Within WC, Au1 Pt1 Ti1 (space group P4/nmm, No. 129) is found to have an electronic density of states near the Fermi level (within about 0.2 eV) of 0.434 states/eV per atom.
Ga1 Zn1 Zr4 (space group I422, No. 97) was studied in HSEsol, where its average volume per atom equals 19.7 Å3/atom.
As3 Ga8 P4 Sb1 (space group P3m1, No. 156) was studied in PET-MAD-S 1.6+D3(BJ) (machine-learned potential), where its wavenumber of the lowest-lying optical phonon at the Brillouin zone centre (negative if imaginary) equals 31.00 cm⁻¹.
Within HSE03, tetragonal Fe2B (space group I4/mcm) is found to have a net magnetic moment μ of 1.78 Bohr magnetons per atom. In the lab, it shows a saturation moment per atom of 1.27 μB (CuAl2 type).
C4 Nb1 Ta5 (space group P4/m, No. 83) (pressure: 6 GPa) was studied in BEEF-vdW, where its average volume per atom equals 11.9 Å3/atom.
Within SevenNet-0 (machine-learned potential), B1 Cl2 Cs1 O3 Zn2 (space group R32, No. 155) is found to have an average volume per atom of 24.0 Å3/atom.
Within HSE06 hybrid DFT, Ba2 Cd1 Fe1 (space group R3m, No. 160) is found to have a highest spin magnetic moment among all atomic sites of 3.429 μ_B.
strontium hexafluorogermanate (space group Fm-3m, No. 225) was studied in DFT (PBEsol), where its average high-frequency dielectric constant equals 1.876, its direction-averaged n(0) equals 1.370, its refractive index difference ne − no equals 0.000 and its wavenumber of the lowest-lying optical phonon at the Brillouin zone centre (negative if imaginary) equals -26.20 cm⁻¹.
SrMg2AsBi (space group P3m1) was studied in TASK, where its theoretical lowest direct bandgap equals 2.184 eV.
Within r2SCAN meta-GGA, La2O2Se (space group I4/mmm) (+1% biaxial strain in the (001) plane) is found to have an a of 4.060 Å, a c lattice constant of 12.68 Å, a mass density of 6.175 g/cc, an average nearest-neighbor distance of 2.590 Å, a shortest Se nearest-neighbour distance of 3.469 Å and a maximum distance from Se to its first-shell neighbors of 4.394 Å.
Ba1 F1 La1 S2 (space group P4/nmm, No. 129) (biaxial ε∥ = +1%, (100) plane) was studied in r2SCAN meta-GGA, where its theoretical electronic band gap equals 0.85 eV.
Ag2 Hg1 Se4 (space group I41/a, No. 88) was studied in DFT (PBEsol), where its average volume per atom equals 22.3 Å3/atom.